1. As₂Se₃ in non-crystalline form, reaction As-Se + H2 → As-H + H-Se of one molecule with one As-Se bond, in the final state of the reaction at As in 3-fold Se coordination, cleaving a typical 2.45 Å bond to Se that linked 2 As at an angle of 85°: r2SCAN+rVV10 (remark: a learned potential made the glass) Bader charge on As at the site of attack 0.65 e, Bader charge on the leaving Se atom -0.06 e, Bader charge of the molecule-derived attacking H -0.25 e, q_Bader(transferred H) -0.04 e